{"compound": "NbSiC₂", "space_group": "No. 186", "system": "neutral carbon-on-silicon antisite defect, pure-element reservoirs, 32-atom supercell", "method": "PET-OMat-S (machine-learned potential)", "defect formation energy [eV]": 4.07}
{"compound": "Li₅NCl₂", "space_group": "No. 10", "method": "MACE-MPA-0 (machine-learned potential)", "volume [Å³ per atom]": 14.1}